First-principles data

According to DFT-PBEsol, the (11-20) surface of RuIrNi2Al4 in R-3m (4.1 Å film) has a surface formation energy of 2.07 J/m2.
At the hybrid DFT (HSE06) level, a CaMgS2(001) slab in Cmcm, orthorhombic (slab thickness = 10.9 Å) shows a surface formation energy of 0.30 J/m2.
According to SCAN, a LaSe2(100) slab in Immm, orthorhombic (slab thickness = 4.3 Å) (remark: doubtful: it includes the strain energy of another functional's geometry) has a surface formation energy of 0.55 J/m2.
At the HSE12s+SOC level, a Mg2Cd2ZnS5(100) slab in Imm2, orthorhombic (slab thickness = 8.0 Å) (remark: doubtful: it includes the strain energy of another functional's geometry) shows a surface formation energy of 0.51 J/m2.
According to MACE-MPA-0 (machine-learned potential), the (001) surface of PbSeO4 in P21/c (10.5 Å film) has a surface formation energy of 0.22 J/m2.
At the DFT-PBEsol level, a Ca2MgNi2(100) slab in Immm, orthorhombic (slab thickness = 6.2 Å) shows a surface formation energy of 1.06 J/m2.
At the PET-MAD-S 1.6 (machine-learned potential) level, the (101) surface of Ba4CaF10 in I4/m (10.2 Å film) shows a surface formation energy of 0.62 J/m2.
At the r²SCAN+D3(BJ)+SOC level, a BaCuAs(100) slab in I4_1md, tetragonal (slab thickness = 11.0 Å) (remark: doubtful: it includes the strain energy of another functional's geometry) shows a surface formation energy of 1.09 J/m2.